First-principles data

Formula, Functional, Remark, Result
glassy Sb₅₈Se₄₂, r²SCAN+rVV10, a learned potential made the glass, density 5.621 g/cm³; Young's modulus 25.3 GPa; mean coordination 2.75; mean bond length 2.747 Å; formation energy -0.0791 eV/atom
glassy In₅Se₅₇Te₃₈, r²SCAN+rVV10, a learned potential made the glass, density 5.068 g/cm³; Young's modulus 17.5 GPa; mean coordination 2.32; mean bond length 2.609 Å; formation energy 0.0222 eV/atom
amorphous Co66B28W6, r²SCAN, a learned potential made the glass, density 9.214 g/cm³; mean coordination 12.0; mean bond length 2.383 Å; formation energy 0.0133 eV/atom
amorphous Si76Sc14Mg10 oxynitride with 15% N, a learned potential, -, density 2.594 g/cm³; number density 74.34 atoms/nm³; mean coordination of the cations 4.25